Calculated properties

Li4Ba3Cu2Ge2SiS12 [C2], P on S's site; the study of a defect (r²SCAN, along one configuration coordinate); HR factor of the defect: 8.6
CuBe2AlS4 [I-4], Ni on Cu's site; the study of a defect (r²SCAN, along one configuration coordinate); HR factor of the defect: 5.2; room-temperature linewidth of the acceptor emission band: 0.32 eV
triclinic Al6 Cu1 Ga3 N32 Ta1 V7 Zn14 [#1], Li on the Zn site (Li_Zn); the study of a defect (r²SCAN, along one configuration coordinate); HR factor of the defect: 2.4; room-temperature linewidth of the acceptor emission band: 0.31 eV
AlPoI [Pnma], Be on Al's site; the study of a defect (r²SCAN+rVV10, along one configuration coordinate); HR factor of the defect: 14.2
triclinic Ba6 Cd1 Cu5 Ge4 Li5 S24 Si2 [#1], P on the S site (P_S); the study of a defect (r²SCAN, along one configuration coordinate); HR factor of the defect: 6.5
orthorhombic La1 Rb1 Te3 Zn1 [#63], Li on the Zn site (Li_Zn); the study of a defect (r²SCAN, along one configuration coordinate); HR factor of the defect: 41.3
AgInGeS4 [Pna21], Ga on Ge's site; the study of a defect (r²SCAN, along one configuration coordinate); HR factor of the defect: 10.3; room-temperature linewidth of the acceptor emission band: 0.32 eV
ZnBeS2 [Pca21], P on S's site; the study of a defect (r²SCAN, along one configuration coordinate); HR factor of the defect: 9.2; room-temperature linewidth of the acceptor emission band: 0.38 eV
Ba3PtZrSe2S4 [Cc], K on Ba's site; the study of a defect (r²SCAN, along one configuration coordinate); HR factor of the defect: 14.6; room-temperature linewidth of the acceptor emission band: 0.32 eV
Li5Ba6Cu5MgGe4Si2S24 [P1], P on S's site; the study of a defect (r²SCAN, along one configuration coordinate); HR factor of the defect: 5.4
hexagonal Br8 Cd1 Pb3 [#186], Tl on the Pb site (Tl_Pb); the study of a defect (r²SCAN, along one configuration coordinate); HR factor of the defect: 64.3; room-temperature linewidth of the acceptor emission band: 0.53 eV
hexagonal Cl3 Li1 Pb3 Se4 Si1 [#173], As on the Se site (As_Se); the study of a defect (r²SCAN, along one configuration coordinate); HR factor of the defect: 20.8